Computed values

| Compound | Space group | Case | Functional | Remark | Result |
|---|---|---|---|---|---|
| trigonal CoCuAl$_{4}$ | No. 156 | Al-site Ga (next to 9 Al and 3 Cu), 1 in 16 | HSE06 | doubtful: the cells may be in different spin or electronic states, so their differences needn't come from the stated change | density of states within about 0.4 eV of the Fermi level 0.311 states/eV per atom; spin polarisation near the Fermi level -11.98 %; net spin moment of the cell 6.568 μB; largest spin moment on one atom 1.843 μB |
| orthorhombic Gd$_{2}$ZrO$_{5}$(001) slab | No. 63 | 16.3 Å film | r2SCAN | doubtful: it includes the strain energy of another functional's geometry | surface energy 1.3 J/m2 |